First-principles data

| compound | symmetry | method | result |
|---|---|---|---|
| GdMgNi<sub>4</sub> | F-43m | r²SCAN | volume per atom 14 Å^3/atom |
| LaTa2Ru2 | I4/mmm | r²SCAN | resistivity–mean free path product along the worst axis 19.7 ×10⁻¹⁶ Ω m² |